Formula	System	Method	Remark	Total spin-up minus spin-down population of the Na atoms [electrons]	Total spin-up minus spin-down population of the Si atoms [electrons]	Total spin-up minus spin-down population of the Zn atoms [electrons]
Si	Na_i-Zn_Si pair, Q = 0, S = 1/2, point group ~Cs	PBEsol on HSE06 geometries	probably depends on the cell's size	0.01	0.92	0.07